Computed values

formula & symmetry & system & method & remark & result \\
\hline
dissociative electron attachment to gas-phase TeS₂ yielding S⁻ and TeS & - & - & ωB97M-V//ωB97X-D3(BJ) & not checked against measurements & 0 K thermochemical limit for the reaction 0.31 eV \\
antipolar o-HfO₂ (Pbca) doped with 12.5 cat.% Sc and with F on 6.25% of the anion sites & - & stress-free, Hf₂₈Sc₄O₆₀F₄ SQS supercell, one configuration & DFT (PBEsol) & not checked against measurements & E − E_Pca2_1 -12.9 meV per formula unit \\
dissociative electron attachment to gas-phase RuOBr yielding Br⁻ and RuO & - & - & r2SCAN-D4//ωB97X-D3(BJ) & not checked against measurements; a ground state's spin is unsure & 0 K thermochemical limit for the reaction -0.11 eV \\
SiGe (F-43m) with Tl on 3.12% of the Si sites (7.3×10²⁰ cm⁻³) & - & ordered alloy, periodic array of neutral dopants, at the undoped r2SCAN lattice, no spin-orbit coupling & TASK on r2SCAN geometries & the same calculation in HSE06 missed its lab check & hole Drude effective mass 0.306 m_e; bare plasma energy 1.82 eV \\
formation of the neutral complex [Cu(C₇H₄O₃)(H₂O)₄] from [Cu(H₂O)₆]²⁺ and C₇H₄O₃²⁻ with release of 2 H₂O in aqueous solution & - & ligand, in any protonation state: salicylate & r2SCAN-D4/SMD//B3LYP-D4 with no outer waters & the same calculation in ωB97M-V/SMD missed its lab check; the method's mean absolute error on like measurements is 8.8 log units & lg K for complex formation at 25 °C 28.4 \\
gallium arsenide & F-43m & substitutional Mn on the Ga site at the (111) extrinsic stacking fault, charge state -1, relative to its bulk site on the lower-energy side of the polar fault & HSE06 on r2SCAN geometries (VASP) & not checked against measurements; uncertain by about 0.005 eV from the potential step across the fault & relative energy of the site in a cubic-stacked layer 1.2 Å from the fault centre towards the anion-terminated face -0.004 eV; site energy ΔE in a hexagonal (h) stacking environment, 2.0 Å from the centre of the planar defect towards the cation-terminated face -0.017 eV; relative energy of the site in a hexagonally stacked layer 4.5 Å from the fault centre towards the anion-terminated face -0.020 eV \\
a-Si₃N₄ with 4.3 NH₂ sites and 4.3 NH sites per nm² of surface & - & O atom (in C2F3O2; bonded to C) of reacted CF3COOH (split into C2F3O2 (on Si) and H (on N)), coverage 0.86 × 10¹⁴ cm⁻² & r2SCAN ΔSCF on r2SCAN+rVV10 geometries & not checked against measurements; one small patch, and a learned potential made the glass; the surface is metastable, as it has a lower form; other products may be lower & initial-state component of the O 1s binding energy shift with respect to O bound to C in gaseous CF₃COOH -0.89 eV \\
AlCl3 adsorbed on Al-terminated γ-TiAl(110) & - & - & RPBE//rev-vdW-DF2 & the same calculation in rev-vdW-DF2 missed its lab check & adsorption energy, with more negative values meaning stronger binding -1.22 eV; formation energy w.r.t. Al(s) + HCl(g) + H₂(g) -4.11 eV \\
amorphous In-Ga-Zn oxide (In:Ga:Zn = 1:1:2) & - & O atom (bonded to 1 Ga and 2 Zn; 3.25 Å from the defect) at an O vacancy holding two H (charge +2; as one H on metal and a hydroxyl; the missing O was bonded to 2 In and 2 Zn; nearest metals Zn at 1.8 Å, In at 2.1 Å, In at 2.4 Å, Zn at 3.0 Å and Ga at 3.4 Å) & r2SCAN meta-GGA & not checked against measurements; a learned potential made the glass; without the cell's charged background, about 0.2 eV higher per unit of positive charge; with the core hole its sign may differ & ΔE_B(O 1s, initial state) with respect to the pristine-film O average 0.30 eV; initial-state O 1s core-level shift (CLS) from the same atom's binding energy in the pristine structure 0.32 eV \\
the gas-phase dissociative electron attachment e⁻ + WOCl4(NHMe2) → WOCl3(NHMe2) + Cl⁻ & - & - & B2GP-PLYP-D3(BJ)//ωB97X-D3(BJ) & not checked against measurements & 0 K thermochemical limit for the reaction -1.04 eV \\
product complex of the gas-phase reaction HfCpCl3 + SiH(OSiH3)3 → HfHCpCl2 + SiCl(OSiH3)3 & - & singlet; second reactant: a molecular model of a hydride; surface modeled: silica & r2SCAN-D4//ωB97X-D3(BJ) & not checked against measurements & enthalpy relative to the separated reactants at 298 K 52.5 kJ mol⁻¹ \\
dipolar dissociation (DD) channel e⁻ + MoO₂FCl → F⁻ + [MoO₂Cl]⁺ + e⁻ (gas phase) & - & - & PBE0-D3(BJ)//ωB97X-D3(BJ) & not checked against measurements & 0 K thermochemical limit for the reaction 11.60 eV \\
copper & Fm-3m & brittle cleavage along a (111) sheet of Fe solutes occupying Cu lattice sites, 4.52 Fe atoms/nm² (1 per 4 primitive surface cells), charge-neutral supercell, cleaved between atomic layers 2.06 Å apart & RPBE on rescaled r2SCAN geometries & not checked against measurements & relaxed work of separation W_sep (both surfaces combined) 2.34 J m-2 \\
one F atom replacing one O atom in amorphous In-Ga-Zn oxide (In:Ga:Zn atomic ratio 4:1:1) & - & at the oxygen site with four indium nearest neighbours at 2.12, 2.15, 2.17 and 2.20 Å prior to defect formation & HSE06 hybrid DFT & a learned potential made the glass; not checked against measurements; one site in one model; includes a lasting rearrangement of the glass & transition level (-1/+1) below E_c -1.06 eV \\
clean (100) surface of silicon with p(2×2) ordering of buckled dimers & - & O atom (bonded to H and C) of intact adsorbed hexafluoroacetylacetone (enol), coverage 0.85 × 10¹⁴ cm⁻² & r2SCAN ΔSCF on r2SCAN+rVV10 geometries & its lab check passed, but had no case like this & O 1s core-electron binding energy (CEBE) from the adsorbate-free substrate's vacuum level on a scale anchored to one measured line 537.91 eV \\
O vacancy occupied by a single H atom in a-InGaZnO₄ & - & q = 0, d(H–Zn) = 1.65, 2.11 Å, d(H–In) = 2.25 Å, nearest H···O = 2.65 Å & r2SCAN meta-GGA & a learned potential made the glass & Bader charge on H -0.39 e \\
clean NiAl(110) surface & - & Cl atom (bonded to Mo) of intact adsorbed MoOCl4, coverage 1.08 × 10¹⁴ cm⁻² & r2SCAN ΔSCF on r2SCAN+rVV10 geometries & its lab check passed, but had no case like this; may be in another magnetic state; at best metastable, as a reacted form is lower; a charge-transfer final state, so the main line may lie higher & Fermi-referenced Cl 2p3/2 XPS binding energy calibrated to a single measured peak 197.48 eV \\
anatase TiO₂ supercell of 8 formula units with 2 Al substituting for Ti and 2 F for O & - & relaxed to zero stress, lowest-energy configuration sampled, SG P2221, axes as in ideal anatase, a ≤ b & PBEsol on r2SCAN+rVV10 geometries & this method missed its lab check & a-axis high-frequency permittivity ε_∞ 5.72; electronic dielectric constant ε_∞ along b 5.72; optical dielectric constant along the c axis 4.74 \\
bare Co(0001) & - & N atom (bonded to H and 2 C, and to Co of the surface) of intact adsorbed pyrrole, coverage 1.19 per nm² & r2SCAN ΔSCF on r2SCAN+rVV10 geometries & not checked against measurements & core-level N 1s binding-energy shift (relative to N bonded to H and 2 C in gaseous pyrrole, after adding the adsorbate-free surface's work function) -1.12 eV; initial-state part of the N 1s shift (relative to N bonded to H and 2 C in gaseous pyrrole, after adding the adsorbate-free surface's work function) 1.98 eV; final-state (screening) part of the N 1s shift (relative to N bonded to H and 2 C in gaseous pyrrole, after adding the adsorbate-free surface's work function) -3.10 eV \\
clean MgO(100) surface & - & surface Mg atom (bonded to 5 O, and to N of the adsorbate; level with the adsorbate-free surface's top heavy atom) beside intact adsorbed trisilylamine, coverage 0.71 × 10¹⁴ cm⁻² & r2SCAN on r2SCAN+rVV10 geometries & at best metastable, as a reacted form is lower & Bader atomic charge q(Mg) in the electronic ground state 1.67 e; final-state partial charge on Mg from Bader analysis, including the charge of the core hole 2.27 e \\
Si-Ge bond breaking by H2O in the water-solvated SiH(GeH₃)(OH)-GeH₃ cluster model of SiGe & - & neat H₂O, direct path not via an adduct, 3 added explicit H₂O & ωB97M-V/C-PCM//B3LYP-D4 & this method missed its lab check; ωB97M-V's barriers for Ge and SiGe are far above those from measured etch rates & Gibbs free energy barrier at 25 °C (largest rise from the reactants or any preceding minimum) 91.6 kJ mol⁻¹; log10 of the pseudo-first-order Eyring rate constant per bond in s⁻¹ at 25 °C in pure water -3.2 \\
a Ge dangling bond (backed by three O) near the interface of GeO2 on Ge(001) & - & 3.7 Å into the amorphous GeO2 from interface 2, total charge 0, reaction: Ge-H + H′2 → Ge-H′ + HH′ & RPBE + transition-state theory with a kT/h prefactor & one path at one site in one model; not checked against measurements & decadic logarithm of the forward rate constant in 1/s, corrected for zero-point energy, at 125 °C -29.4; decadic logarithm of the forward rate constant in 1/s, corrected for zero-point energy, at 400 °C -11.9 \\
molybdenum & Im-3m & phosphorus in an interstitial position, PH₃/H₂ atmosphere at 1 bar per gas, in the absence of compound formation & RPBE on rescaled r2SCAN geometries & not checked against measurements & log10 of the phosphorus solubility (atoms per host atom) at 100 °C -49.9; log10 of the phosphorus solubility (atoms per host atom) at 400 °C -27.3; log10 of the phosphorus solubility (atoms per host atom) at 800 °C -16.7 \\
α-cristobalite SiO2(101) with 4.9 single silanols per nm² & - & reaction O-Si(nPr)Cl2* + H2O → O-SiCl2(OH)* + C3H8 (co-reactant's ligand exchange; following O-H* + Si(nPr)Cl3 → O-Si(nPr)Cl2* + HCl; the grafted Si is bonded to one O of the surface), 1.63 nm² cell & transition-state theory on rev-vdW-DF2//r2SCAN+rVV10 & r2SCAN+rVV10 missed its lab check on barriers; a higher saddle may lie on the way & lg(k/s⁻¹), adsorbed state → TS, at 300 °C -6.9; lg(k/s⁻¹), adsorbed state → TS, at 400 °C -4.2 \\